K2HfO3 (Cmc21); DFT-r2SCAN; density: 4.78 g/cm³; energy above competing phases: -23 meV/atom; cohesive energy: 5.48 eV/atom
rhombohedral (NH4)6Zn6RhF21 (R-3, #148); r²SCAN+rVV10; density: 3.54 g/cm³; energy above competing phases: 24 meV/atom; cohesive energy: 3.60 eV/atom
tetragonal LiTiMoO4 (P4122, #91); r²SCAN+U; density: 4.50 g/cm³; energy above competing phases: 6 meV/atom
cubic MoCoGa (F-43m, #216); r²SCAN+rVV10; density: 8.65 g/cm³; energy above competing phases: 105 meV/atom; cohesive energy: 4.75 eV/atom
HfZrO (Cmmm); r²SCANh; density: 10.09 g/cm³; energy above competing phases: 107 meV/atom
δ-manganese orthogermanate; r²SCAN+U; density: 5.66 g/cm³; energy above competing phases: 17 meV/atom [expt.: density = 5.69 g/cm³ (δ, Sr2PbO4 type, powder, X-ray density)]
trigonal Mo4Al3Ge5 (P3212, #153); DFT-r2SCAN; density: 7.67 g/cm³; energy above competing phases: 5 meV/atom; cohesive energy: 4.62 eV/atom; states at Fermi level: 0.62 per eV per atom
Li3MgNiO2F3 (P4/nmm); DFT-r2SCAN; density: 3.73 g/cm³; energy above competing phases: 18 meV/atom; cohesive energy: 4.66 eV/atom
NaSbSe2 (P3112); r²SCAN+rVV10; density: 4.94 g/cm³; energy above competing phases: 18 meV/atom; cohesive energy: 3.07 eV/atom [expt.: NaSbSe2 (β, NaCl type, high-temperature modification, Fm-3m): density = 4.73 g/cm³ (X-ray density)]
MgPb4 (P-3m1); r²SCAN+rVV10; density: 9.90 g/cm³; energy above competing phases: 42 meV/atom; cohesive energy: 2.85 eV/atom; states at Fermi level: 0.53 per eV per atom
tetragonal BaIr2Sn2 (P4/nmm, #129); DFT-r2SCAN; density: 10.84 g/cm³; cohesive energy: 5.04 eV/atom; states at Fermi level: 0.527 per eV per atom
NaAlSi6O(CN2)4N6 (P21); DFT-r2SCAN; density: 2.20 g/cm³; energy above competing phases: 58 meV/atom; cohesive energy: 5.84 eV/atom
BaMn2As2 (I4/mmm); DFT-r2SCAN; density: 5.63 g/cm³; energy above competing phases: -182 meV/atom; cohesive energy: 3.84 eV/atom
hexagonal Ca2Pb3Si3O11 (P-6, #174); r²SCAN+rVV10; density: 5.66 g/cm³; energy above competing phases: -13 meV/atom; cohesive energy: 5.81 eV/atom
AgBiS2 (C2/c); DFT-r2SCAN; density: 6.70 g/cm³; energy above competing phases: 10 meV/atom; cohesive energy: 3.07 eV/atom [expt.: AgBiS2 (matildite, P-3m1): density = 7.07 g/cm³]
3C-silicon carbide; r²SCAN+rVV10; density: 3.23 g/cm³; energy above competing phases: -324 meV/atom; cohesive energy: 6.59 eV/atom [expt.: density = 3.16 g/cm³ (β), cohesive energy = 6.34 eV per atom (β (cubic))]
rhombohedral Pd2Pb5Te2 (R-3m, #166); r²SCAN+rVV10; density: 9.74 g/cm³; energy above competing phases: 132 meV/atom; cohesive energy: 3.47 eV/atom; states at Fermi level: 0.42 per eV per atom
orthorhombic MgAlNOF6 (Ima2, #46); r²SCAN+rVV10; density: 2.64 g/cm³; energy above competing phases: -12 meV/atom; cohesive energy: 4.74 eV/atom
orthorhombic NiPdO2 (Pmna, #53); r²SCAN+U; density: 6.96 g/cm³; energy above competing phases: 93 meV/atom
trigonal NiAs2O6 (P-31m, #162); r²SCAN+U; density: 5.76 g/cm³; energy above competing phases: -52 meV/atom
tetragonal titanium dioxide (TiO2) (P42/nmc, #137); DFT-r2SCAN; density: 4.49 g/cm³; energy above competing phases: 121 meV/atom; cohesive energy: 6.66 eV/atom [expt.: TiO2 (phase not stated): density = 4.23 g/cm³ (fully dense), cohesive energy = 456 kcal/mol, or 6.59 eV per atom (total bonding energy per mole of formula units)]
antiperovskite manganese copper nitride (Pm-3m, #221); DFT-r2SCAN; density: 6.60 g/cm³; energy above competing phases: 24 meV/atom; cohesive energy: 4.00 eV/atom; states at Fermi level: 0.29 per eV per atom
tetragonal KNaBa2Mg2Ga2Se8 (P-4, #81); DFT-r2SCAN; density: 4.23 g/cm³; energy above competing phases: 48 meV/atom; cohesive energy: 3.68 eV/atom
SrGeN2 (P21/c); DFT-r2SCAN; density: 5.14 g/cm³; energy above competing phases: 30 meV/atom; cohesive energy: 4.52 eV/atom